Calculated properties

DFT-r2SCAN predicts that trigonal Hg1 Tl1 Y1 (space group P-3m1, trigonal) has a formation enthalpy of -0.43 eV atom⁻¹.
r²SCAN+D4 gives Hf(OH)N (space group Pnma) a formation enthalpy of -1.95 eV atom⁻¹.
DFT-PBE predicts that trigonal C2 S2 Ta3 (space group P-3m1, trigonal) (nonmagnetic calculation) has a formation enthalpy of -0.81 eV atom⁻¹.
DFT-r2SCAN predicts that orthorhombic Cu1 F1 Na1 O1 (space group Pmmm, orthorhombic) has a formation enthalpy of -1.53 eV atom⁻¹.